{"compound": "Cd2Zn5S7", "space_group": "R3m", "system": "neutral Cd vacancy (site 1 of 2), 42-atom cell", "method": "DFT (r2SCAN)", "remark": "doubtful: the moment doesn't fit the electron count, so bands are partly filled on this k-mesh", "net spin moment of the cell [μB]": 0.750, "largest spin moment on one atom [μB]": 0.111}